Calculated properties

Compound & Symmetry & Theory & Enthalpy of formation [eV per atom] \\
\hline
Ti2ZrZn & P4mm & r2SCAN+SOC & -0.12 \\